Computed values

(Ta2O5)0.198(WO3)0.371(BaO)0.228(TiO2)0.204 glass
functional: r²SCAN+rVV10
remark: a learned potential made the glass
specific heat capacity in the harmonic approximation at 100 K: 0.154 kJ/(kg K)
specific heat capacity in the harmonic approximation at 150 K: 0.215 kJ/(kg K)
specific heat capacity in the harmonic approximation at 200 K: 0.261 kJ/(kg K)
specific heat capacity in the harmonic approximation at 250 K: 0.297 kJ/(kg K)
specific heat capacity in the harmonic approximation at 300 K: 0.324 kJ/(kg K)
specific heat capacity in the harmonic approximation at 400 K: 0.361 kJ/(kg K)

(ZrO2)0.554(HfO2)0.316(Ta2O5)0.13 glass
functional: r²SCAN+rVV10
remark: a learned potential made the glass
specific heat capacity in the harmonic approximation at 500 K: 0.406 kJ/(kg K)
specific heat capacity in the harmonic approximation at 600 K: 0.421 kJ/(kg K)

C38H24B20N18 glass (mass density 3.118 g cm⁻³)
functional: r²SCAN+rVV10
remark: a learned potential made the glass; the glass is under strong stress
specific heat capacity in the harmonic approximation at 100 K: 0.0732 kJ/(kg K)
specific heat capacity in the harmonic approximation at 150 K: 0.196 kJ/(kg K)
specific heat capacity in the harmonic approximation at 200 K: 0.356 kJ/(kg K)
specific heat capacity in the harmonic approximation at 250 K: 0.536 kJ/(kg K)
specific heat capacity in the harmonic approximation at 300 K: 0.722 kJ/(kg K)
specific heat capacity in the harmonic approximation at 400 K: 1.07 kJ/(kg K)

amorphous Al55La29Nb16 oxide
functional: r²SCAN+rVV10
remark: a learned potential made the glass
specific heat capacity in the harmonic approximation at 100 K: 0.194 kJ/(kg K)
specific heat capacity in the harmonic approximation at 150 K: 0.296 kJ/(kg K)
specific heat capacity in the harmonic approximation at 200 K: 0.378 kJ/(kg K)
specific heat capacity in the harmonic approximation at 250 K: 0.442 kJ/(kg K)
specific heat capacity in the harmonic approximation at 300 K: 0.492 kJ/(kg K)
specific heat capacity in the harmonic approximation at 400 K: 0.558 kJ/(kg K)

Si0.58Al0.42O1.131N0.44 glass
functional: r²SCAN+rVV10
remark: a learned potential made the glass
specific heat capacity in the harmonic approximation at 500 K: 0.984 kJ/(kg K)
specific heat capacity in the harmonic approximation at 600 K: 1.05 kJ/(kg K)

(In2O3)0.307(SnO2)0.405(SiO2)0.288 glass
functional: r²SCAN+rVV10
remark: a learned potential made the glass
specific heat capacity in the harmonic approximation at 100 K: 0.173 kJ/(kg K)
specific heat capacity in the harmonic approximation at 150 K: 0.253 kJ/(kg K)
specific heat capacity in the harmonic approximation at 200 K: 0.317 kJ/(kg K)
specific heat capacity in the harmonic approximation at 250 K: 0.365 kJ/(kg K)
specific heat capacity in the harmonic approximation at 300 K: 0.402 kJ/(kg K)
specific heat capacity in the harmonic approximation at 400 K: 0.451 kJ/(kg K)

(Ta2O5)0.93(Lu2O3)0.07 glass
functional: r²SCAN+rVV10
remark: a learned potential made the glass
specific heat capacity in the harmonic approximation at 100 K: 0.126 kJ/(kg K)
specific heat capacity in the harmonic approximation at 150 K: 0.184 kJ/(kg K)
specific heat capacity in the harmonic approximation at 200 K: 0.229 kJ/(kg K)
specific heat capacity in the harmonic approximation at 250 K: 0.263 kJ/(kg K)
specific heat capacity in the harmonic approximation at 300 K: 0.289 kJ/(kg K)
specific heat capacity in the harmonic approximation at 400 K: 0.323 kJ/(kg K)

(TiO2)0.883(Ta2O5)0.117 glass
functional: r²SCAN+rVV10
remark: a learned potential made the glass
specific heat capacity in the harmonic approximation at 100 K: 0.190 kJ/(kg K)
specific heat capacity in the harmonic approximation at 150 K: 0.304 kJ/(kg K)
specific heat capacity in the harmonic approximation at 200 K: 0.396 kJ/(kg K)
specific heat capacity in the harmonic approximation at 250 K: 0.465 kJ/(kg K)
specific heat capacity in the harmonic approximation at 300 K: 0.517 kJ/(kg K)
specific heat capacity in the harmonic approximation at 400 K: 0.584 kJ/(kg K)